Simulation summary

crystal	space group	theory	remark	result	experiment
Tb/Cd2SeTe(001) interface	-	r2SCAN with HSE06 band edges	this method failed a lab check: a barrier's change between two contacts on one III–V crystal; this method failed a lab check: a barrier's change between two nitrides or other such compounds on Si or Ge; 4f levels left out	electron barrier -0.154 eV; hole barrier 1.25 eV	-
cubic LiBr(100)/tetragonal CdGeAs2(100) stack	-	r2SCAN+rVV10 with HSE06 band edges	-	valence offset (film less substrate) -2.67 eV; conduction offset (film less substrate) 3.01 eV	-
P63/mmc LaSeF(10-10) on Fm-3m LiF(100)	-	r2SCAN+rVV10	-	work of separation 0.282 J/m²; shortest distance across 1.92 Å; interface dipole 0.760 eV	-
SrZrO3/SrHfO3 on SrHfO3(001)	-	a dielectric-dependent hybrid+SOC	-	hole barrier from the first layer into the second -0.0159 eV; calculated first layer's gap 5.92 eV; calculated second layer's gap 6.44 eV	-
P63/mmc La(0001) on Fm-3m NaF(100)	-	r2SCAN+rVV10	this method failed a lab check: work of separation	work of separation 0.296 J/m²	-
YIrZn	P-62m	r²SCAN	-	shear modulus 41 GPa; Young's modulus 110 GPa	-
face-centered cubic Au(111) on top of orthorhombic MgGeN2(100)	-	r2SCAN+rVV10	-	shortest distance across 2.16 Å; interface dipole 0.754 eV	-
tetragonal AgAlS2(101) on top of monoclinic LaNbO4(22-1)	-	r2SCAN+rVV10	-	work of separation 1.18 J/m²; shortest distance across 1.76 Å; interface dipole 1.46 eV	-
face-centered cubic Au(100) on top of hexagonal InN(10-10), coincidence cell 2	-	r2SCAN+rVV10	this method failed a lab check: work of separation	work of separation 1.90 J/m²	-
trigonal La2O2S(0001)/trigonal Pr2O3(0001) stack	-	r2SCAN+rVV10 with HSE06 band edges	4f levels left out	valence offset (film less substrate) 0.858 eV; conduction offset (film less substrate) -0.255 eV	-
hexagonal AuSn(10-11) on top of cubic SrS(100)	-	r2SCAN+rVV10	-	shortest distance across 2.51 Å; interface dipole 1.41 eV	-
Ca2Mn2ZnAs2O2	I4/mmm, no. 139	r²SCAN	-	strain at the best match to Fe(001) that keeps its symmetry 1.0 %; smallest cell that fits Fe(001) within 2% 16 Å²; strain at the best simple match to Fe(001) that keeps its symmetry 1.0 %; strain at the best simple match to Fe(001) 1.0 %	-
cubic CaTe(100)/hexagonal LaBr3(11-20) stack	-	r2SCAN+rVV10 with HSE06 band edges	-	valence offset (film less substrate) 2.43 eV; conduction offset (film less substrate) 0.0555 eV	-
Zn0.75Mg0.25Se/In0.625Al0.375P on In0.9375Ga0.0625P(110)	-	HSE06+SOC	-	hole barrier from the first layer into the second -0.546 eV; calculated first layer's gap 2.27 eV; calculated second layer's gap 1.87 eV	-
Sn(100) on TaC(110) (rock salt structure)	-	r2SCAN+rVV10	-	work of separation 2.65 J/m²; work of adhesion (at most twice the metal's surface energy) 1.19 J/m²; contact angle 0 degrees; spacing 2.30 Å	-
tetragonal CdZnTe2(100) [zincblende (110)] on top of cubic ZnSe(110)	-	r2SCAN+rVV10	-	work of separation 0.173 J/m²; shortest distance across 2.73 Å; interface dipole -0.214 eV	-
θ-TaN	P-6m2	r²SCAN	-	shear modulus 258 GPa; Young's modulus 625 GPa	TaN (hexagonal): Young's modulus = 590 GPa
CaCo2O4	P21/m, no. 11	HSE	-	calculated band gap 4.08 eV	-
hexagonal Hf(10-10) on top of scheelite HfGeO4(001)	-	r2SCAN+rVV10	-	shortest distance across 2.03 Å; interface dipole -0.339 eV	-
Pt(001) coating on KTaO3(110)	-	r2SCAN+rVV10	this method failed a lab check: a work of adhesion's change between two substrates	work of separation 1.12 J/m²; work of adhesion (at most twice the metal's surface energy) 1.12 J/m²; contact angle 124 degrees	-
Mg2GeO4	Fd-3m	DD-r2SCANH with spin-orbit coupling	-	excess of the least direct gap over the band gap by DD-r2SCANH 0.00 eV	-
Be2SiC2	P42/nmc, no. 137	r2SCAN+rVV10	-	volume 8.2 Å³/atom	-
Ta(111)/monolayer HfSe2 junction	-	r2SCAN+rVV10	-	unrelaxed work of separation 1.87 J/m²; spacing 1.90 Å; work function of the contact 3.75 eV; change of vacuum level on adding the sheet 1.09 eV	-
MgCu2-type ScNi2(100) contact on cubic CaO(100)	-	r2SCAN+rVV10 with HSE06 band edges	this method failed a lab check: a barrier's change between two metals on one substrate	electron barrier 1.12 eV; hole barrier 4.20 eV	-